DFT results

low-density a-InGaZnO4 (ρ = 5.24 g/cm³), O atom (bonded to 3 In; 2.70 Å from the defect) at an O vacancy holding one H (charge +1; as H on metal; the missing O was bonded to 2 In and 1 Ga; nearest metals In at 2.0 Å, Ga at 2.0 Å, In at 2.1 Å, Ga at 3.0 Å and In at 3.5 Å); LAK on r²SCAN geometries (remark: such values missed their lab check; a learned potential made the glass); ¹⁷O quadrupolar coupling constant C_Q 5.46 MHz